Computed values

RbNaPdC<sub>2</sub> [P3m1] was studied in TASK (remark: doubtful), where its hole mass (harmonic mean over directions) equals 0.571 m_e.